Simulation summary

Formula, Space group, System, Method, Result, experiment
AsH6Li, "R-3, #148", -, LDA, volume 8 Å³ per atom, -
rutile O2Os, -, external pressure of 5 GPa, PET-OMAD-S (machine-learned potential), bulk modulus B 308 GPa, -
BaMg2SbAs, C2/m, -, PET-OMAD-S (machine-learned potential), volume 29 Å³ per atom, -
RbS2Y, "R-3m, #166", "-3% (0001) biaxial strain, out-of-plane dimension fixed", HSE06@PBE, computed minimum vertical band gap 3.790 eV, -
AlSb, -, -, LDA, computed band gap E_g 1.1 eV, band gap = 1.65 eV (300 K)
K2S, Fm-3m, -, PBE, computed band gap E_g 2.3 eV, -
Ba, Fm-3m, -, r2SCAN, DOS within ~0.2 eV of E_F 1.475 states/eV per atom; mean carrier speed at the Fermi energy 2.172 10⁵ m/s; directionally averaged bare plasma frequency 1.947 eV; direction-averaged ρλ 39.65 10⁻¹⁶ Ω m², -
merenskyite (PdTe2), -, -, PBEsol, cell parameter a 4.040 Å; c-axis length 5.074 Å; density 8.372 g/cm³; ⟨d_NN⟩ 2.697 Å; smallest first-neighbour distance of tellurium 2.697 Å; d_max from Te to its first coordination shell 2.697 Å, "a = 4.04 Å (CdI2 type), density = 8.3 g/cm³ (Cd(OH)2 (C6) type, single crystal, X-ray density)"
Ge2TaTi, "R-3m, #166", -, PBE, stiffness matrix element C13 112.6 GPa; stiffness matrix element C33 161.9 GPa; stiffness matrix element C44 96.83 GPa; Poisson's ratio (Voigt–Reuss–Hill average) 0.323; isotropic aggregate V_P 4.758 km/s; polycrystalline shear wave velocity 2.430 km/s, -
AlGaP2, "P3m1, #156", "+2% (0001) biaxial strain, out-of-plane dimension fixed", PBEsol+D3, E_strained − E_unstrained 10.45 meV atom⁻¹; half-trace of the in-plane stress tensor (compression negative) 3.901 GPa, -
LaNbSe4, C2/c, -, r2SCAN, mean radius of the first coordination shell around the selenium site 2.537 Å, -
CdO, Fm-3m, "+2.4% uniaxial strain along [111], other dimensions held", PBE+D3(BJ), DOS within ~0.2 eV of E_F 0.043 states/eV per atom, -